Computed values

Task: estimate the r²SCAN result for ZrSbSe (space group Immm).
Answer: formation energy from the elements -1.08 eV/atom

Task: estimate the GGA-PBEsol result for MgCdGa7 (space group Imm2).
Answer: formation energy from the elements -0.02 eV/atom